Calculated properties

Calculations on tetragonal Ag₂MnGeTe₄ (I-42m) with r²SCAN+rVV10 yield a m*_DOS (electrons) of 0.15 mₑ, a conduction-band effective DOS at 300 K of 1.4e+18 cm⁻³, an E(next same-spin CB) − E(lowest CB) of 0.90 eV, a mh* of 0.79 mₑ, a mdh* of 1.7 mₑ and an effective density of states in the valence band at 300 K of 5.5e+19 cm⁻³.

With r²SCAN+rVV10, we obtain for orthorhombic CsAgSiAs₂ (Cmme) a m*_DOS (electrons) of 0.32 mₑ, a conduction-band effective DOS at 300 K of 4.6e+18 cm⁻³, an energy of the next conduction band above the lowest one of 1.05 eV, a mh* of 0.32 mₑ, a mdh* of 0.70 mₑ and an effective density of states in the valence band at 300 K of 1.5e+19 cm⁻³.

With r2SCAN, we obtain for rhombohedral AgBi₂VO₆ (R3) a m*_DOS (electrons) of 6.5 mₑ, a conduction-band effective DOS at 300 K of 4.2e+20 cm⁻³, an energy of the next conduction band above the lowest one of 0.14 eV, a mh* of 2.0 mₑ, a mdh* of 7.7 mₑ and an effective density of states in the valence band at 300 K of 5.4e+20 cm⁻³.

Calculations on orthorhombic K₃Zn(NO₃)Cl₄ (Pnma) with r2SCAN yield a m*_DOS (electrons) of 8.6 mₑ, a conduction-band effective DOS at 300 K of 6.4e+20 cm⁻³, an energy of the next conduction band above the lowest one of 0.00 eV, a mh* of 7.0 mₑ, a mdh* of 11 mₑ and an effective density of states in the valence band at 300 K of 8.7e+20 cm⁻³.